Simulation summary

La4IrAsS2 (space group No. 10)
functional: r2SCAN+rVV10
average imaginary part of the interband relative permittivity (800–2500 nm): 7.8

LaSiO3F (space group No. 190)
functional: r2SCAN shifted to the HSE06 gap
n∞: 1.69
optical dielectric constant: 2.87
refractive index at 589 nm: 1.71
optical anisotropy Δn in the long-wavelength limit: 0.002
birefringence Δn at 589 nm: 0.002
Abbe number Vd: 75

LaCuNb2O7Cl (space group P4/mmm)
functional: r²SCAN
electron effective mass in the ab plane: 3.1 mₑ
electron effective mass along the c axis: 3.2 mₑ

C14H14N4O4Zn (space group No. 9)
functional: r2SCAN+rVV10
electric field gradient Vzz at Zn: 2.49 ×10²¹ V/m²
asymmetry parameter of the electric field gradient at Zn: 0.93
magnitude of e²qQ/h at the Zn site: 7.36 MHz
highest pure quadrupole resonance frequency of zinc: 1.97 MHz

C14H10FNOS (space group P-1)
functional: r2SCAN + spin-orbit coupling
r²SCAN energy gap with spin-orbit interaction: 2.66 eV

HfTaVO6 (space group No. 102)
functional: r2SCAN+U
minimum tantalum–oxygen bond distance d_min: 1.98 Å
minimum vanadium–oxygen bond distance d_min: 2.02 Å
minimum hafnium–oxygen bond distance d_min: 2.06 Å

Sr2LaIr9 (space group No. 166)
functional: r²SCAN
absorptive part of the interband relative permittivity at 0.5 eV: 104
absorptive part of the interband relative permittivity at 0.75 eV: 78
absorptive part of the interband relative permittivity at 1 eV: 52
absorptive part of the interband relative permittivity at 1.25 eV: 42
absorptive part of the interband relative permittivity at 1.5 eV: 40
absorptive part of the interband relative permittivity at 2 eV: 29

CsRb2Na3I6 (space group No. 12)
functional: r2SCAN+rVV10
V/N: 41.2 Å³/atom

Mg4Pt2Ag (space group R-3m)
functional: r²SCAN
E_f: -0.64 eV atom⁻¹

Sr2PdAu7 (space group No. 115)
functional: r²SCAN
ρ × λ (worst axis): 27.7 ×10⁻¹⁶ Ω m²

RbIn2CrF6 (space group Pnnm)
functional: r2SCAN+U
mean Bader atomic volume of rubidium: 26.1 Å3
mean Bader atomic volume of indium: 31.4 Å3
mean Bader atomic volume of chromium: 7.6 Å3
mean Bader atomic volume of fluorine: 15.1 Å3

Co3MnTe4 (space group No. 215)
functional: r²SCAN
shear modulus: 17.9 GPa
Young's modulus: 43.8 GPa
lateral contraction ratio ν: 0.23
density ρ: 5.88 g/cm^3
bulk modulus (K): 26.7 GPa
universal anisotropy index A^U: 0.31

zirconium monoarsenide (space group No. 225)
functional: r²SCAN
unscreened free-electron (Drude) plasma energy: 6.13 eV
lowest plasmon excitation energy: 18.61 eV
solar absorptance at zero transmittance: 44 %
luminous transmittance of a 10 nm thick film: 38 %
average imaginary part of the interband relative permittivity (800–2500 nm): 12

Fe4NiPt (space group No. 47)
functional: r²SCAN
3d orbital population per Fe atom (occupied states): 6.7
occupied Fe 3d band center relative to the Fermi level: -3.10 eV
3d orbital population per Ni atom (occupied states): 8.8
occupied Ni 3d band center relative to the Fermi level: -2.60 eV
5d orbital population per Pt atom (occupied states): 9.0
occupied Pt 5d band center relative to the Fermi level: -4.04 eV

InSn4Bi (space group No. 12)
functional: r²SCAN
unscreened free-electron (Drude) plasma energy: 8.65 eV
unscreened plasma energy (minimum over polarisation directions): 7.43 eV
lowest plasmon excitation energy: 13.40 eV
Q_LSP (−ε′/ε″) at 633 nm: 0.96
solar absorptance at zero transmittance: 17 %
luminous transmittance of a 10 nm thick film: 12 %

V2CrRh (space group No. 123)
functional: r²SCAN
mean V spin magnetic moment including the spin polarization it induces: 1.24 μ_B
mean Cr spin magnetic moment including the spin polarization it induces: 1.45 μ_B

Rb2TaCl6 (space group No. 139)
functional: r2SCAN+rVV10 shifted to the HSE06 gap
n(E ⊥ c) at 589 nm: 1.85
index of refraction along c at a wavelength of 589 nm: 1.86

manganese fluorosilicate (space group No. 14)
functional: r2SCAN+U
electric field gradient Vzz at Mn: -0.32 ×10²¹ V/m²
asymmetry parameter of the electric field gradient at Mn: 0.41
magnitude of e²qQ/h at the Mn site: 2.51 MHz
highest pure quadrupole resonance frequency of manganese: 0.731 MHz
electric field gradient Vzz at Si: -0.057 ×10²¹ V/m²
asymmetry parameter of the electric field gradient at Si: 0.27

MgGaAlTe4 (space group No. 82)
functional: r2SCAN+rVV10 shifted to the HSE06 gap
n(E ⊥ c) at 589 nm: 2.90
index of refraction along c at a wavelength of 589 nm: 2.93

C14 CaAl2
functional: r²SCAN
average Ca Bader charge: 1.27 e
average Al Bader charge: -0.63 e

SrMo6Te6 (space group No. 174)
functional: r2SCAN+rVV10
E_f: -0.53 eV atom⁻¹

Y2Pd3ZnSi4 (space group P-4m2)
functional: r²SCAN
stiffness coefficient c11: 198 GPa
stiffness coefficient c12: 73.1 GPa
stiffness coefficient c13: 119 GPa
stiffness coefficient c33: 178 GPa
stiffness coefficient c44: 50.7 GPa
stiffness coefficient c66: 45.2 GPa

Er3CrS6 (space group No. 58)
functional: r2SCAN shifted to the HSE06 gap
n∞: 2.80
optical dielectric constant: 7.85
refractive index at 589 nm: 3.19
optical anisotropy Δn in the long-wavelength limit: 0.058
birefringence Δn at 589 nm: 0.128
direct absorption edge (α = 1 μm⁻¹): 1.97 eV

KCu2Mg2V3O12 (space group No. 15)
functional: r²SCAN
magnetic moment per atom: 0.00 Bohr magnetons per atom